murdochite-type Mg₆MnO₈ by MACE-MPA-0 (machine-learned potential) -> longitudinal acoustic velocity (polycrystalline average) 8.509 km s⁻¹, isotropic aggregate V_S 5.083 km s⁻¹, Debye temperature (elastic) 770.8 K
SnGe2O6 (space group C2), +2% biaxial strain in the (010) plane by PBE0@PBE -> computed smallest direct gap 5.171 eV